Simulation summary

| Formula | Space group | System | Theory | Result |
|---|---|---|---|---|
| Ga5BAs6 | P3m1, No. 156 | neutral missing arsenic atom (site 4 of 6), 48-atom supercell, elemental reference states | GGA-PBEsol | energy of formation 1.6 eV |
| SnTe2 (tin telluride) | Pa-3, No. 205 | (001) slab, slab thickness = 3.7 Å | GGA-PBEsol | ⟨dNN⟩ 2.798 Å; film thickness (nucleus to nucleus) 0.007 Å; minimum distance between any two atoms 2.735 Å |
| HfTi3 | P4/mmm | (110) surface, 8.5 Å film | LDA | calculated VBM–CBM gap 0.0 eV |
| TiSiC2 | R3m, No. 160 | - | LDA | directional harmonic mean hole mass ⟨1/mh*⟩⁻¹ 1.375 m₀ |